Calculations on monoclinic MnNiSb6 in C2/m, monoclinic with DFT (PBEsol) yield an average nearest-neighbor distance at the 6-coordinate Ni site of 2.550 angstrom. Calculations on Ta4Co7Ni in C2/m with DFT (PBEsol) yield an average nearest-neighbor distance at the 6-coordinate Ni site of 2.347 angstrom.